Simulation summary

crystal	space group	system	theory	remark	result	experimental value
rhombohedral CdZn3Se2Te2	#160	-	PBEsol	-	average volume per atom 26.5 A^3/atom	-
monoclinic LaScTa2O8	#5	-	MACE-MPA-0 (machine-learned potential)	-	formation energy from the elements -3.32 eV atom⁻¹	-
trigonal Cs3NaMoWO8	#156	-	WC	doubtful: it includes the strain energy of another functional's geometry	formation energy from the elements -2.18 eV atom⁻¹	-
tetragonal FeRhSi2	#123	on the lattice of FeCoSi2	MACE-MPA-0 (machine-learned potential)	without LO-TO splitting	top zone-centre optical mode 502 cm-1	-
tetragonal Mg2HgZnTe4	#115	-	PET-MAD-S 1.6 (machine-learned potential)	-	average volume per atom 32.8 A^3/atom	-
trigonal BaAl2Si2	#164	-	r2SCAN	-	formation energy from the elements -0.34 eV atom⁻¹	-
CsN3	P4/mmm	-	HSE06	-	theoretical bandgap energy 4.93 eV	-
tetragonal Zr2GeAsTe2	#115	-	r2SCAN+D3(BJ)	without LO-TO splitting	top zone-centre optical mode 239 cm-1	-
rhombohedral Ba2AgP	#166	-	r2SCAN	-	theoretical direct band gap 1.002 eV	-
cubic Mg6Al2N	#225	on the lattice of Mg6In2N	r2SCAN	-	average nearest-neighbor distance 2.370 angstrom; mean distance between the aluminum site and the 12 closest atoms 3.124 angstrom	-
hexagonal tungsten mononitride	#186	-	r2SCAN	-	lowest ω_opt(Γ) (< 0 if imaginary) -56.60 cm-1	-
tetragonal Sr2ScO3H	#107	-	TASK	-	mh* (harmonic average over directions) 1.686 m0	-
trigonal CrHfAs2	#164	+1% biaxial strain in the (0001) plane	r2SCAN	-	ε⊥ (normal to the (0001) plane) -0.754 %	-
rhombohedral BAlN2	#160	-	PET-OMAD-S (machine-learned potential)	without LO-TO splitting	top zone-centre optical mode 1150 cm-1	-
hexagonal MgTiAu2	#194	on the lattice of MgScAu2	v2-sregTM	-	D(E) averaged from about 0.2 eV below to about 0.2 eV above EF 0.742 states/eV per atom	-
tetragonal LiMg2GaS4	#121	-	PBEsol	-	ε(0) 7.2	-
trigonal Cd2HgZnS4	#156	-	AM05	-	average volume per atom 24.1 A^3/atom	-
Mn3ZnC	Pm-3m	+2.4% biaxial strain in the (110) plane	r2SCAN	-	average volume per atom 12.9 A^3/atom	-
Co4Ga3Ge	P4/mmm	+1% uniaxial strain along [110], other dimensions held	HSE12s	-	D(E) averaged from about 0.2 eV below to about 0.2 eV above EF 0.343 states/eV per atom; spin polarization near the Fermi level -38.70 %; largest on-site spin moment 2.010 μ_B; strain energy per atom 0.056 meV atom⁻¹; axial stress under uniaxial loading (tensile positive) 0.727 GPa	-
cubic Al2ScZn	#216	-	PET-OMat-S (machine-learned potential)	-	average volume per atom 17.4 A^3/atom	-
tetragonal Zr2N	#136	-	SG4	-	theoretical bandgap energy 0.00 eV	-
tetragonal WAu2Ag	#123	-	vdW-DF3-opt1	-	average volume per atom 16.6 A^3/atom	-
RhPdAs	P4/nmm	-	r2SCAN	-	average volume per atom 15.5 A^3/atom	-
L12 Ni3Co	#221	+1.6% biaxial strain in the (001) plane	PBEsol	-	total magnetic moment per atom 0.91 μB/atom	unstrained Co0.25Ni0.75 (alloy, fcc, Fm-3m): saturation moment per atom 0.876 μB (298 K)